{"compound": "Ba2Bi2Hg", "space_group": "Ibam, #72", "method": "r2SCAN+rVV10", "density [g/cm3]": 7.52, "decomposition energy (negative if stable) [meV/atom]": 23, "E_coh [eV per atom]": 2.97, "D(EF) [per eV per atom]": 0.10}
{"compound": "MoNNa3O3", "space_group": "Pmn2_1, #31", "method": "DFT-PBE", "calculated Eg [eV]": 3.56}